With ωB97X-D3(BJ), we obtain for gaseous MnH(CO)4⁻ (doublet, anion of: tetracarbonylhydridomanganese) a Mn-H distance of 1.598 Å, a shortest Mn-C distance (center to ligand) of 1.778 Å, a longest Mn-C distance (center to ligand) of 1.813 Å, a smallest C-Mn-C angle of 97 degrees, a largest C-Mn-C angle of 155 degrees and a smallest C-Mn-H angle of 80 degrees.